Crystal; System; Functional; Remark; Quadrupole coupling C_Q of ¹⁷O [MHz]; Field-gradient asymmetry η
a-InGaZnO4 (low density, 4.75 g/cc); "O atom (neighbours Ga at 1.88 Å (which has 4 O), In at 2.12 Å (5 O), In at 2.20 Å (5 O), In at 2.51 Å (5 O); 2.2 Å from the defect) at an O vacancy holding one H (charge +1; as H on metal; the missing O was bonded to 2 In and 1 Ga; nearest metals Ga at 1.8 Å, In at 2.3 Å, In at 2.4 Å, Ga at 3.3 Å and Zn at 3.4 Å)"; r²SCAN; "such values missed their lab check; a learned potential made the glass"; 2.81; 0.30